Within optB88-vdW//rev-vdW-DF2, Si2H6(ads) → 2 SiH3(ads) on Mo(110) with 8.9 preadsorbed Cl atoms per nm² (cell cross-section 1.12 nm^2) (remark: the same calculation in rev-vdW-DF2 missed its lab check on clean surfaces' barriers; the layer rearranges into a higher form than its reference, and a lower one may exist; only an estimate, as no saddle converged) is found to have a reverse barrier referenced to the products adsorbed separately of 0.75 eV and an energy of the activated complex relative to the reactant in the gas phase of 1.28 eV.